Simulation summary

r2SCAN run on AuLi2Ge in #216, V_Li^0 (next to 4 Ge and 4 Li), supercell size: 32 atoms finished: density of states within about 0.4 eV of the Fermi level = 0.257 states/eV per atom
PBEsol run on TiMoS4 in Pm, sheet, 2 layers finished: work function = 6.18 eV